First-principles data

Crystal & System & Method & Remark & Result \\
\hline
amorphous HfO₂ with 6.7 OH/nm² & reaction O-H* + Si(nPr)Cl3 → O-Si(nPr)Cl2* + HCl (Si(nPr)Cl3 = trichloro(propyl)silane), supercell area 1.19 nm², p_gas = 10 Pa & transition-state theory on optB88-vdW//r2SCAN+rVV10 & r2SCAN+rVV10 missed its lab check on sticking probabilities; a higher saddle may lie on the way; includes a rearrangement of the surface; one patch of a glass that a learned potential made; other bonds change too; the saddle may be that of another motion & activation energy for reaction out of the adsorbed state from the Arrhenius equation at 250 °C 0.35 eV; lg(k/s⁻¹) for the reaction starting from the adsorbed state, 250 °C 9.8 \\
TiN (100), bare & reaction [C4H7O]* + Mo(CO)6 → [C4H7O]Mo(CO)5* + CO at a full inhibitor layer of butanal (bound by butanal → C4H7O* + ½ H2; 5.6 per nm²), supercell area 1.78 nm², p_gas = 10 Pa & transition-state theory on r2SCAN+rVV10 & not checked against measurements; an unconfirmed saddle; with estimated vibrations & activation energy for reaction out of the adsorbed state from the Arrhenius equation at 250 °C 2.52 eV; log10(ν / s⁻¹) of the reaction out of the adsorbed state at 250 °C 10.6; lg(k/s⁻¹) for the reaction starting from the adsorbed state, 250 °C -13.7; lg(k_rev/s⁻¹), T = 250 °C 9.2; log10 γ (γ = reaction probability per collision) at 250 °C -25.8 \\
amorphous SiO2 with 4.1 OH per nm² & reaction O-H* + Co(iPr-amd)2 → O-Co(iPr-amd)* + HiPr-amd (Co(iPr-amd)2 = bis(N,N'-diisopropylacetamidinato)cobalt) at a full inhibitor layer of (dimethylamino)trimethylsilane (bound by SiMe3(NMe2) + H* → SiC3H9* + C2H7N; 2.8 per nm²), 1.45 nm² cell, gas at 10 Pa & transition-state theory on HSE06-D3(BJ)//r2SCAN+rVV10 & not checked against measurements; a higher saddle may lie on the way; from a constrained structure, not a true saddle; one patch of a glass that a learned potential made; the slab has a lower form; the true top may be higher; with estimated vibrations & activation energy for reaction out of the adsorbed state from the Arrhenius equation at 250 °C 2.69 eV; lg(k/s⁻¹) for the reaction starting from the adsorbed state, 250 °C -16.6; log10 γ (γ = reaction probability per collision) at 250 °C -29.3 \\
bare Ru(0001) surface & reaction Ru(tmm)(CO)3 → Ru(tmm)(CO)2* + CO* (Ru(tmm)(CO)3 = tricarbonyl(trimethylenemethane)ruthenium) at a full inhibitor layer of acetone (bound by acetone → C3H5O* + ½ H2; 4.4 per nm²), supercell area 1.57 nm², p_gas = 10 Pa & transition-state theory on rev-vdW-DF2//r2SCAN+rVV10 & not checked against measurements; from a constrained structure, not a true saddle; the inhibitors move aside, over an unknown barrier; the top may be a constrained point on the way into the layer; with estimated vibrations & activation energy for reaction out of the adsorbed state from the Arrhenius equation at 250 °C 0.51 eV; lg(k/s⁻¹) for the reaction starting from the adsorbed state, 250 °C 7.9; lg(k_rev/s⁻¹), T = 250 °C -5.0; log10 γ (γ = reaction probability per collision) at 250 °C -4.8 \\
amorphous Si₃N₄, surface groups: 4.3 NH₂/nm² + 4.3 NH/nm² & reaction N-H* + HfCl4 → N-HfCl3* + HCl at a full inhibitor layer of pinacolborane (bound by HBpin + H* → BC6H12O2* + H2; 1.7 per nm²), supercell area 1.16 nm², p_gas = 10 Pa & transition-state theory on optB88-vdW//r2SCAN+rVV10 & not checked against measurements; an unconfirmed saddle; its edge-sharing tetrahedra may be unusually reactive; one patch of a glass that a learned potential made; the slab has a lower form; with estimated vibrations & activation energy for reaction out of the adsorbed state from the Arrhenius equation at 250 °C 1.20 eV; lg(k/s⁻¹) for the reaction starting from the adsorbed state, 250 °C 1.6; lg(k_rev/s⁻¹), T = 250 °C 9.8; log10 γ (γ = reaction probability per collision) at 250 °C -1.2 \\
amorphous Ta₂O₅ with 4.7 OH/nm² & reaction [C4H10O3P]* + Ru(tmm)(CO)3 → [C4H10O3P]Ru(tmm)(CO)2* + CO (Ru(tmm)(CO)3 = tricarbonyl(trimethylenemethane)ruthenium) at a full inhibitor layer of butylphosphonic acid (bound by BuPO3H2 + OH* → PC4H10O3* + H2O; 4.7 per nm²), supercell area 1.27 nm², p_gas = 10 Pa & transition-state theory on optB88-vdW//r2SCAN+rVV10 & not checked against measurements; a higher saddle may lie on the way; from a constrained structure, not a true saddle; one patch of a glass that a learned potential made; the slab has a lower form; with estimated vibrations & activation energy for reaction out of the adsorbed state from the Arrhenius equation at 250 °C 2.73 eV; lg(k/s⁻¹) for the reaction starting from the adsorbed state, 250 °C -13.5; lg(k_rev/s⁻¹), T = 250 °C 10.4; log10 γ (γ = reaction probability per collision) at 250 °C -25.3 \\
bare W(110) & reaction C6H6N* + H2O → aniline + OH* at a full inhibitor layer of aniline (bound by aniline → C6H6N* + ½ H2; 2.7 per nm²), 1.48 nm² cell, gas at 10 Pa & transition-state theory on optB88-vdW//r2SCAN+rVV10 & r2SCAN+rVV10 missed its lab check on layers' densities and losses & activation energy for reaction out of the adsorbed state from the Arrhenius equation at 250 °C 0.38 eV; lg(k/s⁻¹) for the reaction starting from the adsorbed state, 250 °C 7.4; lg(k_rev/s⁻¹), T = 250 °C 5.3; Arrhenius-form activation energy for release of the gaseous product from the surface at 250 °C 2.08 eV; log10 of the desorption rate constant of the gaseous product in s⁻¹ at 250 °C -0.1; log10 γ (γ = reaction probability per collision) at 250 °C -10.6 \\
adsorbate-free amorphous Al₂O₃ & reaction Mo(PhEt)2 → Mo(PhEt)* + PhEt (Mo(PhEt)2 = bis(ethylbenzene)molybdenum), supercell area 1.11 nm², p_gas = 10 Pa & transition-state theory on r2SCAN+rVV10 & this method missed its lab check on sticking probabilities; a lower path may exist; crowded by its periodic images; from a constrained structure, not a true saddle; includes a rearrangement of the surface; one patch of a glass that a learned potential made; with estimated vibrations & activation energy for reaction out of the adsorbed state from the Arrhenius equation at 250 °C 1.37 eV; log10(ν / s⁻¹) of the reaction out of the adsorbed state at 250 °C 11.1; lg(k/s⁻¹) for the reaction starting from the adsorbed state, 250 °C -2.1 \\
bare Cu(111) & reaction [C4H9S]* + Ru(acac)2(CO)2 → acac* + [C4H9S]Ru(acac)(CO)2 (Ru(acac)2(CO)2 = bis(acetylacetonato)dicarbonylruthenium) at a full inhibitor layer of butanethiol (bound by BuSH → C4H9S* + ½ H2; 6.1 per nm²), less one molecule per cell,, 1.48 nm² cell, gas at 10 Pa & transition-state theory on rev-vdW-DF2//r2SCAN+rVV10 & not checked against measurements; a lower path may exist; a surface atom is drawn up, over an unknown barrier; an inhibitor lifts off the surface, over an unknown barrier; from a constrained structure, not a true saddle; with estimated vibrations & activation energy for reaction out of the adsorbed state from the Arrhenius equation at 250 °C 4.47 eV; lg(k/s⁻¹) for the reaction starting from the adsorbed state, 250 °C -30.2; log10 γ (γ = reaction probability per collision) at 250 °C -42.4 \\
bare Mo(110) surface & reaction Mo(CO)6 → Mo(CO)5* + CO* at a full inhibitor layer of butyltrihydroxysilane (bound by Si(nBu)(OH)3 → SiC4H11O3* + ½ H2; 5.2 per nm²), less one molecule per cell,, supercell area 1.54 nm², p_gas = 10 Pa & transition-state theory on optB88-vdW//r2SCAN+rVV10 & not checked against measurements; from a constrained structure, not a true saddle; the reference layer relaxed to a lower form; with estimated vibrations & activation energy for reaction out of the adsorbed state from the Arrhenius equation at 250 °C 4.50 eV; lg(k/s⁻¹) for the reaction starting from the adsorbed state, 250 °C -34.4; log10 γ (γ = reaction probability per collision) at 250 °C -45.7 \\
amorphous WO3 with 4.1 OH per nm² (a model of tungsten's native oxide) & reaction C5H13O3Si* + H2 → C5H14O3Si + H* at a full inhibitor layer of trimethoxy(propyl)silane (bound by Si(nPr)(OMe)3 + H* → SiC5H13O2* + CH4O; 2.0 per nm²), 1.46 nm² cell, gas at 10 Pa & transition-state theory on optB88-vdW//r2SCAN+rVV10 & r2SCAN+rVV10 missed its lab check on layers' densities and losses; one patch of a glass that a learned potential made; the adsorbed and transition states count from slightly different forms of the surface; the reference surface relaxed to a lower form & activation energy for reaction out of the adsorbed state from the Arrhenius equation at 250 °C 2.09 eV; lg(k/s⁻¹) for the reaction starting from the adsorbed state, 250 °C -10.2 \\
dimerized Ge(100)-(2×1) surface saturated with one H atom per dimer atom & reaction Ge-H* + SiHCl3 → Ge-Cl* + SiH2Cl2, supercell area 1.28 nm², p_gas = 10 Pa & transition-state theory on HSE06-D3(BJ)//r2SCAN+rVV10 & r2SCAN+rVV10 missed its lab check on sticking probabilities & activation energy for reaction out of the adsorbed state from the Arrhenius equation at 250 °C 1.37 eV; lg(k/s⁻¹) for the reaction starting from the adsorbed state, 250 °C -0.7; lg(k_rev/s⁻¹), T = 250 °C 0.8; log10 γ (γ = reaction probability per collision) at 250 °C -13.3 \\